DFT results

- Hf4Ti2Al3C3 in C2/c, neutral Al on the Ti site, 24-atom cell: PBEsol N(E) within ~0.4 eV of EF 0.399 states/eV per atom
- Ag5Se in P-62m, neutral Ag monovacancy (next to 10 Ag and 2 Se), 36-atom cell: HSE12s N(E) within ~0.4 eV of EF 0.189 states/eV per atom
- CrMnFeGa in F-43m: optB86b-vdW N(E) within ~0.4 eV of EF 0.986 states/eV per atom
- lautite (CuAsS), As-site Pb, 1 in 16: HSE12s N(E) within ~0.4 eV of EF 0.116 states/eV per atom
- La3Ir4P4 in Immm: TM N(E) within ~0.4 eV of EF 0.403 states/eV per atom
- In6GaTe6Se in Cm, neutral Ga on the Te site (site 1 of 6), 42-atom cell: PBEsol N(E) within ~0.4 eV of EF 0.355 states/eV per atom
- ScIrGa in Pnma: LDA N(E) within ~0.4 eV of EF 0.538 states/eV per atom
- HfFeB4 in Cmmm, neutral Fe on the B site (site 1 of 3), 24-atom cell: r2SCAN N(E) within ~0.4 eV of EF 0.392 states/eV per atom
- TaMn2Fe2Cd in C2: AM05 N(E) within ~0.4 eV of EF 0.976 states/eV per atom, spin polarisation in the vicinity of the Fermi level 23.27 %, max. atomic spin moment ms 1.402 μB
- Ti4AlCN2 in P63/mmc, N-site P, 8.33% P: PBEsol N(E) within ~0.4 eV of EF 0.405 states/eV per atom
- TiWMo2Si8 in P4/mmm, neutral Ti monovacancy, 48-atom cell: r2SCAN N(E) within ~0.4 eV of EF 0.213 states/eV per atom
- half-Heusler YbPtBi: HSEsol N(E) within ~0.4 eV of EF 1.190 states/eV per atom